First-principles data

We ran LDA on SiGe (P3m1) (-0.5% uniaxial strain along [1-100]) and found that its length of lattice vector a is 3.862 Å, its unit-cell edge length c is 19.22 Å, its D_calc is 4.027 g/cm3, its ⟨dNN⟩ is 2.369 Å, its smallest first-neighbour distance of germanium is 2.371 Å and its longest Ge bond length in the first coordination shell is 2.443 Å. We ran PBE on D023 hafnium trialuminide and found that its mean density of states in a window of roughly ±0.2 eV centred on EF is 0.280 states/eV per atom.